DFT results

Calculations on an ordered alloy with Sn on 1 of 8 Al sites in AlN in P63mc (wurtzite structure, neutral Al7SnN8 cell of symmetry Cm, in tension along [0001], other stresses relaxed) with r2SCAN (remark: the cell distorts with no load, and only one orientation of that was followed) yield an Al-N bond length (most elongated bond of this type) under a tensile strain of 0% of 1.948 Å, an Al-N bond length (most elongated bond of this type) under a tensile strain of 1% of 1.962 Å, an Al-N bond length (most elongated bond of this type) under a tensile strain of 2.5% of 1.987 Å, an Al-N bond length (most elongated bond of this type) under a tensile strain of 5% of 2.036 Å, an Al-N bond length (most elongated bond of this type) under a tensile strain of 7.5% of 2.100 Å and an Al-N bond length (most elongated bond of this type) under a tensile strain of 10% of 2.198 Å.